Q: What does r²SCAN give for F_O (site 1 of 3) in Al4CaSrO8 [Imm2] (on 1 of 24 sublattice sites)?
A: The a-axis length is 8.049 angstrom, the lattice parameter b is 8.977 angstrom, the unit cell dimension c is 5.019 angstrom, the average nearest-neighbor distance at the 2-coordinate dopant site is 1.845 angstrom and the relative variation of the volume per atom is 1.971 %.

Task: estimate the r²SCAN result for Y2NiGe6 [Pm].
Answer: a-axis length 3.968 angstrom, lattice parameter b 4.054 angstrom and unit cell dimension c 10.88 angstrom

Task: estimate the PBEsol result for Ce_W in W2Ba3O9 [R-3c] (on 1 of 4 sublattice sites).
Answer: a-axis length 10.24 angstrom, unit cell dimension c 13.71 angstrom, average nearest-neighbor distance at the 3-coordinate dopant site 2.056 angstrom and relative variation of the volume per atom 2.323 %

Task: estimate the r²SCAN result for Pb_Ga in Al5GaLa2 [Amm2] (on 1 of 4 sublattice sites).
Answer: a-axis length 4.584 angstrom, lattice parameter b 6.742 angstrom, unit cell dimension c 11.69 angstrom, average nearest-neighbor distance at the 6-coordinate dopant site 2.942 angstrom and relative variation of the volume per atom 1.417 %

Task: estimate the r²SCAN result for Sc_Y (site 1 of 3) in AgY5 [P4/mmm] (on 1 of 20 sublattice sites).
Answer: a-axis length 3.569 angstrom, unit cell dimension c 14.12 angstrom, average nearest-neighbor distance at the 12-coordinate dopant site 3.552 angstrom and relative variation of the volume per atom -1.121 %

Q: What does r²SCAN give for Ag_Pt in Cu2PtFe [I-4m2] (on 1 of 8 sublattice sites)?
A: The a-axis length is 3.761 angstrom, the unit cell dimension c is 7.260 angstrom, the average nearest-neighbor distance at the 12-coordinate dopant site is 2.649 angstrom and the relative variation of the volume per atom is 0.402 %.

Q: What does PBEsol give for Cu2ZnGeS4 [C2]?
A: The a-axis length is 7.454 angstrom, the lattice parameter b is 10.48 angstrom, the unit cell dimension c is 5.271 angstrom, the density ρ is 4.486 g/cc, the mean NN distance is 2.268 angstrom and the mean interatomic distance between germanium and its 4 nearest neighbouring atoms is 2.261 angstrom.
In experiments on Cu2ZnGeS4 (orthorhombic, Pmn21), the density is 4.37 g/cm³.

Q: What does r²SCAN give for Nb_Zr (14-fold site) in Bi2RuZr6 [P31m] (on 1 of 18 sublattice sites)?
A: The a-axis length is 7.960 angstrom, the unit cell dimension c is 3.670 angstrom, the average nearest-neighbor distance at the 2-coordinate dopant site is 2.568 angstrom and the relative variation of the volume per atom is -0.840 %.

Q: What does PBEsol give for N substituting for C (site 4 of 8) in ZrSiC2 [P3m1] (4.17% N)?
A: The a-axis length is 3.297 angstrom, the unit cell dimension c is 22.22 angstrom, the average nearest-neighbor distance at the 4-coordinate dopant site is 2.031 angstrom and the relative variation of the volume per atom is -0.404 %.

Task: estimate the r²SCAN result for P_Si (site 4 of 7) in SnSi7 [Pmm2] (on 1 of 28 sublattice sites).
Answer: a-axis length 3.956 angstrom, lattice parameter b 12.88 angstrom, unit cell dimension c 6.780 angstrom, average nearest-neighbor distance at the 4-coordinate dopant site 2.375 angstrom and relative variation of the volume per atom -0.502 %

Q: What does r²SCAN give for Zn_In (site 1 of 3) in GaIn6Sb7 [C2/m] (on 1 of 18 sublattice sites)?
A: The a-axis length is 13.95 angstrom, the lattice parameter b is 4.248 angstrom, the unit cell dimension c is 12.97 angstrom and the relative variation of the volume per atom is -0.755 %.

Task: estimate the r²SCAN result for SnCdPb2Se4 [R-3m].
Answer: a-axis length 4.253 angstrom and unit cell dimension c 41.69 angstrom

Q: What does r²SCAN give for Ag substituting for Ta in Ta2N [P-31m] (1 in 18)?
A: The a-axis length is 5.302 angstrom, the unit cell dimension c is 4.932 angstrom, the average nearest-neighbor distance at the 3-coordinate dopant site is 2.402 angstrom and the relative variation of the volume per atom is 0.729 %.

Task: estimate the r²SCAN result for RhSc2GeSi [C2/m].
Answer: a-axis length 10.12 angstrom, lattice parameter b 4.047 angstrom, unit cell dimension c 9.619 angstrom, density ρ 5.617 g/cc, mean NN distance 2.558 angstrom and cell angle beta (conventional cell) 118.3 degrees

Q: What does r²SCAN give for Br_Te in Ti5Te4 [I4/m] (on 1 of 12 sublattice sites)?
A: The a-axis length is 10.16 angstrom, the unit cell dimension c is 3.737 angstrom, the average nearest-neighbor distance at the 6-coordinate dopant site is 2.741 angstrom and the relative variation of the volume per atom is -1.187 %.

Q: What does r²SCAN give for Sc substituting for Ba (site 2 of 2) in Ba2ZnO3 [C2/c] (1 in 8)?
A: The a-axis length is 5.761 angstrom, the lattice parameter b is 11.26 angstrom, the unit cell dimension c is 12.58 angstrom, the average nearest-neighbor distance at the 6-coordinate dopant site is 2.267 angstrom and the relative variation of the volume per atom is -2.498 %.

Task: estimate the r²SCAN result for Hg_Al (next to 6 Al and 6 Ti) in Al2Ti [I41/amd] (on 1 of 16 sublattice sites).
Answer: a-axis length 3.975 angstrom, unit cell dimension c 24.18 angstrom, average nearest-neighbor distance at the 12-coordinate dopant site 2.851 angstrom and relative variation of the volume per atom 1.339 %

Q: What does r²SCAN give for Ga3Pt4Ba2Sb [C222] (remark: doubtful: the cell may not be fully relaxed)?
A: The a-axis length is 6.512 angstrom and the lattice parameter b is 6.528 angstrom.

Task: estimate the r²SCAN result for Cd substituting for In in Cu2InGaTe4 [I-42m] (1 in 4).
Answer: a-axis length 6.126 angstrom, unit cell dimension c 12.24 angstrom, average nearest-neighbor distance at the 4-coordinate dopant site 2.812 angstrom and relative variation of the volume per atom -0.286 %

Task: estimate the r²SCAN result for Ir2Ba [P4332].
Answer: a-axis length 6.745 angstrom, density ρ 11.29 g/cc, mean NN distance 2.687 angstrom and shortest interatomic distance d_min 2.412 angstrom

Q: What does r²SCAN+D3(BJ) give for NbCl2I2 [Immm]?
A: The a-axis length is 7.572 angstrom, the lattice parameter b is 8.202 angstrom and the unit cell dimension c is 9.774 angstrom.

Task: estimate the r²SCAN result for VTiHf3N5 [R3m].
Answer: a-axis length 3.126 angstrom and unit cell dimension c 37.68 angstrom

Task: estimate the r²SCAN result for Se_Al in NiAs-type AlP [P63/mmc] (on 1 of 18 sublattice sites).
Answer: a-axis length 3.587 angstrom, unit cell dimension c 5.789 angstrom, average nearest-neighbor distance at the 6-coordinate dopant site 2.545 angstrom and relative variation of the volume per atom 1.235 %

Q: What does r²SCAN give for Co_Ti in TiS [P63/mmc] (on 1 of 18 sublattice sites) (remark: doubtful: the cells may be in different spin or electronic states, so their differences needn't come from the stated change)?
A: The a-axis length is 3.331 angstrom, the unit cell dimension c is 6.304 angstrom, the average nearest-neighbor distance at the 6-coordinate dopant site is 2.471 angstrom and the relative variation of the volume per atom is 2.153 %.